First-principles data

Task: estimate the r2SCAN, against HSE06's band edges result for Nᵢ in BaCaSi (Pnma).
Answer: E_A − E_V 0.35 eV and distance of the deepest charge transition level from the closer band edge 0.32 eV

Task: estimate the r2SCAN, against HSE06's band edges result for interstitial Zn in scheelite-type BaMoO4 (I41/a).
Answer: E_A − E_V 4.84 eV and distance of the deepest charge transition level from the closer band edge 2.14 eV

Q: What does r2SCAN, against HSE06's band edges give for As on Se's site in Zn8Se7S (F-43m)?
A: The E_A − E_V is 0.76 eV and the distance of the deepest charge transition level from the closer band edge is 0.76 eV.

Task: estimate the a hydrogen-like model (on r2SCAN+rVV10's band mass) result for Al on Ge's site in Ag2ZnGeTe4 (I-4) (remark: a hydrogen-like estimate).
Answer: E_A − E_V 0.03 eV and distance of the deepest charge transition level from the closer band edge 0.03 eV

Task: estimate the r2SCAN, against HSE06's band edges result for Co on Si's site in Ag6SiO4(SO4) (I41/amd).
Answer: E_A − E_V 0.87 eV and distance of the deepest charge transition level from the closer band edge 0.03 eV

Task: estimate the r2SCAN, against HSE06's band edges result for In_Sn in Al₂SnO₅ (Cmcm).
Answer: E_A − E_V 1.68 eV and distance of the deepest charge transition level from the closer band edge 1.68 eV

Q: What does r2SCAN, against HSE06's band edges give for Bi_Si in Cu₂ZnSiTe₂Se₂ (C2)?
A: The E_A − E_V is 0.79 eV, the distance of the deepest charge transition level from the closer band edge is 0.56 eV, the defect-related photoluminescence (PL) peak energy is 0.71 eV and the classical energy barrier to non-radiative capture at the defect is 1.59 eV.

Q: What does r2SCAN, against HSE06's band edges give for Ge_Sb in ordered AlSb₀.₁₂₅As₀.₈₇₅ (F4̄3m)?
A: The E_A − E_V is 0.22 eV and the distance of the deepest charge transition level from the closer band edge is 0.22 eV.

Q: What does r2SCAN+rVV10, against HSE06's band edges give for As on Se's site in Mg2Cd2TeSe3 (C2)?
A: The E_A − E_V is 1.15 eV, the distance of the deepest charge transition level from the closer band edge is 1.15 eV, the defect-related photoluminescence (PL) peak energy is 0.86 eV and the classical energy barrier to non-radiative capture at the defect is 0.49 eV.

Task: estimate the a hydrogen-like model (on r2SCAN's band mass) result for Cu on Mg's site in Cu2MgIn2S5 (C2221) (remark: a hydrogen-like estimate).
Answer: E_A − E_V 0.17 eV and distance of the deepest charge transition level from the closer band edge 0.17 eV

Q: What does r2SCAN, against HSE06's band edges give for Cr on Y's site in Y3IrO6 (R-3)?
A: The E_A − E_V is 2.17 eV and the distance of the deepest charge transition level from the closer band edge is 1.68 eV.

Q: What does a hydrogen-like model (on r2SCAN+rVV10's band mass) give for Si_Sb in Ga₄SnSb₂Se (I4̄2m) (remark: a hydrogen-like estimate)?
A: The E_A − E_V is 0.02 eV and the distance of the deepest charge transition level from the closer band edge is 0.02 eV.

Task: estimate the a hydrogen-like model (on r2SCAN's band mass) result for N on Se's site in ZnBe2Se3 (Cc) (remark: a hydrogen-like estimate).
Answer: E_A − E_V 0.10 eV and distance of the deepest charge transition level from the closer band edge 0.10 eV

Q: What does a hydrogen-like model (on r2SCAN's band mass) give for Li_Mg in MgCdGe₂P₄ (I4̄) (remark: a hydrogen-like estimate)?
A: The E_A − E_V is 0.04 eV and the distance of the deepest charge transition level from the closer band edge is 0.04 eV.

Q: What does r2SCAN+rVV10, against HSE06's band edges give for Li_Cd in CdAlAsSe (R3m)?
A: The E_A − E_V is 0.39 eV and the distance of the deepest charge transition level from the closer band edge is 0.39 eV.

Q: What does a hydrogen-like model (on r2SCAN's band mass) give for In_Sn in BeSnAsP (Cc) (remark: a hydrogen-like estimate)?
A: The E_A − E_V is 0.03 eV and the distance of the deepest charge transition level from the closer band edge is 0.03 eV.

Q: What does r2SCAN, against HSE06's band edges give for Sb on S's site in CuCdAlS3 (Cm)?
A: The E_A − E_V is 1.00 eV, the distance of the deepest charge transition level from the closer band edge is 0.93 eV, the defect-related photoluminescence (PL) peak energy is 0.80 eV and the classical energy barrier to non-radiative capture at the defect is 0.81 eV.

Task: estimate the a hydrogen-like model (on r2SCAN+rVV10's band mass) result for Sc_Zr in 1T-ZrS₂ (remark: a hydrogen-like estimate).
Answer: E_A − E_V 0.02 eV and distance of the deepest charge transition level from the closer band edge 0.02 eV

Task: estimate the r2SCAN, against HSE06's band edges result for Lu_Zr in MgZrO₃ (R3c).
Answer: E_A − E_V 1.30 eV

Task: estimate the r2SCAN+rVV10, against HSE06's band edges result for Cu on Si's site in CdIn2SiAs4 (I-42m).
Answer: E_A − E_V 0.41 eV and distance of the deepest charge transition level from the closer band edge 0.41 eV

Q: What does r2SCAN+rVV10, against HSE06's band edges give for Na on Pd's site in PdGeS3 (C2/m)?
A: The E_A − E_V is 0.19 eV and the distance of the deepest charge transition level from the closer band edge is 0.19 eV.

Task: estimate the a hydrogen-like model (on r2SCAN+rVV10's band mass) result for Li_Mg in B8 MgTe (remark: a hydrogen-like estimate).
Answer: E_A − E_V 0.02 eV and distance of the deepest charge transition level from the closer band edge 0.02 eV

Task: estimate the r2SCAN, against HSE06's band edges result for Ni_Ga in monoclinic Ga₂Se₃.
Answer: E_A − E_V 0.66 eV, distance of the deepest charge transition level from the closer band edge 0.66 eV, defect-related photoluminescence (PL) peak energy 1.17 eV and classical energy barrier to non-radiative capture at the defect 1.21 eV

Q: What does a hydrogen-like model (on r2SCAN+rVV10's band mass) give for Fᵢ in CuIn₃As₂Se₂ (P4̄m2) (remark: a hydrogen-like estimate)?
A: The E_A − E_V is 0.14 eV and the distance of the deepest charge transition level from the closer band edge is 0.14 eV.

Q: What does a hydrogen-like model (on r2SCAN+rVV10's band mass) give for Ag_Ba in orthorhombic antiperovskite Ba₃SiO (remark: a hydrogen-like estimate)?
A: The E_A − E_V is 0.01 eV and the distance of the deepest charge transition level from the closer band edge is 0.01 eV.

Q: What does r2SCAN, against HSE06's band edges give for Sb_Mo in γ-Bi₂MoO₆?
A: The E_A − E_V is 0.60 eV and the distance of the deepest charge transition level from the closer band edge is 0.60 eV.

Q: What does r2SCAN, against HSE06's band edges give for Ge_S in CuBe₂GaS₄ (I4̄2m)?
A: The E_A − E_V is 1.80 eV and the distance of the deepest charge transition level from the closer band edge is 1.61 eV.

Q: What does r2SCAN, against HSE06's band edges give for Clᵢ in Al₂SnO₄ (Ama2)?
A: The E_A − E_V is 2.07 eV and the distance of the deepest charge transition level from the closer band edge is 2.07 eV.

Q: What does a hydrogen-like model (on r2SCAN's band mass) give for Cd_In in wurtzite InP (P6₃mc) (remark: a hydrogen-like estimate)?
A: The E_A − E_V is 0.06 eV and the distance of the deepest charge transition level from the closer band edge is 0.06 eV.

Q: What does r2SCAN+rVV10, against HSE06's band edges give for Cu_Zn in ordered ZnTe₀.₅Se₀.₅ (P4̄m2)?
A: The E_A − E_V is 0.72 eV and the distance of the deepest charge transition level from the closer band edge is 0.72 eV.

Q: What does a hydrogen-like model (on r2SCAN's band mass) give for Li_Mg in antifluorite Mg₂Ge (Fm3̄m) (remark: a hydrogen-like estimate)?
A: The E_A − E_V is 0.02 eV and the distance of the deepest charge transition level from the closer band edge is 0.02 eV.

Q: What does r2SCAN, against HSE06's band edges give for P_S in ordered Cd₀.₅Zn₀.₅S (P4̄m2)?
A: The E_A − E_V is 1.08 eV and the distance of the deepest charge transition level from the closer band edge is 1.08 eV.